GGA-PBEsol predicts that a (100)-oriented surface of Ni3Ge (nickel germanide) (space group I4/mmm) (7.2 Å thick) has a calculated bandgap energy of 0.00 eV.
AM05 predicts that intermetallic TiMnFePt (space group F-43m) has a calculated bandgap energy of 0.00 eV.
LDA gives the (100) surface of CaBiO2I (space group I4mm) (4.0 Å film) a calculated bandgap energy of 2.48 eV.
HISS predicts that intermetallic YLu5Ru4Ni2 (space group I4/mmm) has a calculated bandgap energy of 0.00 eV.
r2SCAN+SOC predicts that intermetallic Nb4Mo8Ir3Rh (space group Cm) has a calculated bandgap energy of 0.00 eV.
HSE predicts that ilmenite-type zinc metagermanate has a calculated bandgap energy of 4.42 eV.
HSE gives a (010)-oriented HLa2LiO3 surface (space group Immm) (5.6 Å thick) a calculated bandgap energy of 2.64 eV.
HSE predicts that barium hexafluorohafnate (space group Cmme) (remark: doubtful: two programs disagree under PBEsol) has a calculated bandgap energy of 9.45 eV.
HSE gives a (010)-oriented surface of Y2NiGe6 (yttrium nickel germanide) (space group Amm2) (5.9 Å thick) a calculated bandgap energy of 0.00 eV.
HSE gives the (100) surface of La3Cu2Zn7 (space group C2/m) (13.2 Å film) a calculated bandgap energy of 0.00 eV.
HSE predicts that a (010)-oriented surface of MgPt2Si2 (magnesium platinum silicide) (space group C2/m) (13.7 Å thick) has a calculated bandgap energy of 0.00 eV.
TASK gives a (010)-oriented Ag2GeS4Si surface (space group Pmn2_1) (12.8 Å thick) a calculated bandgap energy of 2.47 eV.
HSE predicts that a (010)-oriented CdN2Si surface (space group Pna2_1) (6.7 Å thick) has a calculated bandgap energy of 2.59 eV.
HISS gives CrKSeTe (space group R3m) a calculated bandgap energy of 1.27 eV.
HSE gives a (010)-oriented intermetallic Pt2Cu13 surface (space group P-1) (10.7 Å thick) a calculated bandgap energy of 0.00 eV.
r²SCAN gives intermetallic Ti3Pt2NiAl3 (space group P-62m) a calculated bandgap energy of 0.00 eV.